Calculations on an O atom (bonded to 1 In and 2 Zn; 3.86 Å from the defect) at an O vacancy holding one H (charge +1; as H on metal; the missing O was bonded to 1 Ga and 2 Zn; nearest metals Ga at 1.7 Å, Zn at 1.9 Å, Zn at 2.9 Å, Ga at 3.4 Å and Zn at 3.4 Å) in amorphous In-Ga-Zn oxide (In:Ga:Zn = 1:1:4) with LAK on r2SCAN geometries (remark: such values missed their lab check; a learned potential made the glass) yield a ¹⁷O QCC (C_Q) of -2.90 MHz.
With r2SCAN+rVV10, we obtain for the etch step CCl4(g) → CCl2 (on 2 Ni) + 2 Cl (each on 1 Si), where the CCl2 is held only through its Cl, with no bond from its C to the surface (CCl4 breaking its C-Cl bond) on bare NiSi(010), in the setting Pnma, whose b is the shortest axis (1.13 nm² cell) (remark: a far lower form of the product probably exists; a structure isn't fully relaxed; the surface is metastable, as it has a lower form) a zero-point energy correction to the reaction energy, from separated reactants to product of -0.03 eV.
With optB88-vdW//r2SCAN+rVV10, we obtain for the reaction [C4H9O3P]H* + HfCp2Me2 → [C4H9O3P]Hf(C5H5)2Me* + CH4 (HfCp2Me2 = bis(cyclopentadienyl)dimethylhafnium) at a full inhibitor layer of butylphosphonic acid (bound by BuPO3H2 + OH* → PC4H10O3* + H2O; 3.4 per nm²) on amorphous SiO2 with 4.1 OH per nm² (1.45 nm² cell) (remark: not checked against measurements; one patch of a glass that a learned potential made; the slab has a lower form) a ΔE‡ relative to the separated reactants of -0.40 eV, an activation barrier from the adsorbed state of 0.70 eV, a reaction energy before product desorption, relative to the separated reactants of -2.30 eV and a reaction energy from the separated reactants to the separated products of -2.35 eV.
With ωB97M-V//ωB97X-D3(BJ), we obtain for the dissociation of gaseous MoF$_{3}$(NH$_{2}$) into MoF$_{3}$ and NH$_{2}$ (remark: not checked against measurements) a dissociation energy at 0 K of 2.87 eV.
With r2SCAN+rVV10, we obtain for an adsorbed Cl monomer on graphene a nearest-neighbor C distance at the lowest-energy site of 2.87 Å, an adsorption height at the most stable site, measured from the clean surface's topmost atom of 2.85 Å, a QTAIM (Bader) charge at the minimum-energy site of -0.51 e and an absolute Hirshfeld spin moment of the adatom at its most stable site of 0.40 μB.
Calculations on SiHF$_{3}$_ad → SiHF$_{2}$_ad + F_ad on PtSi (011) (Si-terminated, axes b < a < c) with optB88-vdW//rev-vdW-DF2 (remark: the same calculation in rev-vdW-DF2 missed its lab check) yield an intrinsic activation energy of the surface step, from the adsorbed reactant of 0.88 eV and an E$_{TS}$ relative to the gas-phase reactant of 0.59 eV.
With PBEsol ΔSCF on HSE06 geometries, we obtain for a Si atom (bonded to 1 H at 1.65 Å, 1 O at 1.72 Å and 3 Si at 2.39 to 2.43 Å; bonded to the added H; 2.1 Å into the Si from the interface) at interstitial H (charge -1; 3.1 Å into the Si from the interface) in a stack of SiO$_{2}$/Si(001) (model 2) (remark: atoms' shifts narrowly missed their lab check; one small model of the interface; the frozen core made Si's shifts 12% too large in test molecules) a Si 2p BE shift vs. the same atom without the defect of -0.92 eV, a Si 2p initial-state shift referenced to the same atom without the defect of -0.84 eV and a Si 2p ΔBE, final-state part (with defect minus without, same atom) of -0.08 eV.
Calculations on the RuAl(110)-supported Ru_5 cluster (bare support) (unreacted with the surface) with r2SCAN+rVV10 (remark: this method missed its lab check; the slab's magnetism may be an artefact) yield an energy of the heaped or upright form less the flat-lying form of 0.92 eV.
Calculations on a Si vacancy near the interface of Si4O5N2 on Si(001) (5.0 Å into the Si from interface 2, at a site bonded to 4 Si, Fermi level at the VBM of Si, against Si) with HSE06 (remark: one site in one model; a nearby site is lower; a lower state of another sort isn't counted; not checked against measurements) yield an E$_{f}$ (q = 0) of 2.72 eV.
Calculations on the gas-phase dissociation GaMe(OSiH3) → Ga(OSiH3) + CH3 with CCSD(T)//ωB97X-D3(BJ) (remark: not checked against measurements) yield a dissociation energy at 0 K of 0.75 eV.
Calculations on F_i in a-Ga-Zn-O (Ga:Zn = 2:1) (at a site where it rests at charge -1 as a fluoride ion, with F bonded to Zn at 2.04 Å, Zn at 2.09 Å, Zn at 2.27 Å, Zn at 2.39 Å, Fermi level at the conduction band minimum, against ½F2) with HSE06 (relaxed in HSE06) (remark: a learned potential made the glass; not checked against measurements; one site in one model) yield an E$_{f}$ (q = -1) of -3.78 eV.
With HSE06 on r2SCAN geometries, we obtain for a Ga atom (bonded to 4 O at 1.80 to 1.90 Å) (the lower in coupling of 2 such) in amorphous gallium-zinc oxide (1:2 Ga:Zn) (quenched sample no. 1, free of defects) (remark: such values missed their lab check; a learned potential made the glass) a quadrupole interaction constant C_Q of the ⁷¹Ga nucleus of 15.8 MHz.
With r2SCAN on r2SCAN+rVV10 geometries, we obtain for a surface O atom (bonded to H and 2 Mo; donating an H bond to O; 0.5 Å above the adsorbate-free surface's top heavy atom) beside reacted HCOOH (split into CHO2 (on Mo) and H (on O)) on p(2×1)-O/Mo(110) (0.5 ML, threefold hollow) (coverage = 0.89/nm2) (remark: other products may be lower) an O Bader charge (ground state) of -1.22 e and a final-state Bader charge of O, including the core-hole charge of -0.82 e.
Calculations on ZrRu3C in Pm-3m (r2SCAN structure) with PBEsol yield an average carrier speed at the Fermi level of 5.72 ×10⁵ m/s.
With r2SCAN, we obtain for GaAs:Te (F-43m, [Te] = 1.4×10²¹ cm⁻³, 6.25% of the As sublattice) (neutral dopants on a regular lattice, r2SCAN cell of the dopant-free crystal) (remark: the same calculation in HSE06 missed its lab check) a relative change in optical effective mass due to spin-orbit coupling for the undoped host with rigid bands at the same electron density of 0.0 %.
With RPBE, we obtain for W substituting for Al at the Σ3 (111)[1-10] symmetric tilt grain boundary in CsCl-type RhAl (one solute atom per 0.61 nm²) (remark: not checked against measurements) an E$_{seg}$,min (from a substitutional site in bulk RhAl, negative if bound) of -0.44 eV.